Formula	Space group	Theory	Real part of the dielectric function at 633 nm	Imaginary part of the dielectric function at 633 nm
Ni2RhGa3	P4/mmm, No. 123	r²SCAN	-0.44	12
Ag5AuZn6	Immm, No. 71	r²SCAN	-11	5.1
Y4RuAu3	P4/mmm	r²SCAN	-2.4	11
Pd6Sn2P	P-62m, No. 189	r²SCAN	-4.5	29
Ca7Rh2Au2	Imm2, No. 44	r²SCAN	-5.4	14
TiPt9In2	P4/mmm, No. 123	r²SCAN	5.9	43
BaAg6Ga2	P4/mmm	r²SCAN	-13	17
SrRh2IrGa4	R-3m, No. 166	r²SCAN	2.4	18
Ru3IrO8	Immm	r²SCAN	-2.5	7.8
Nb10Sn7	P-31m, No. 162	r²SCAN	2.3	20
Y3In	Immm, No. 71	r²SCAN	2.7	18
Ba2BiZnO5	Cmc2_1, No. 36	r²SCAN	4.9	0.81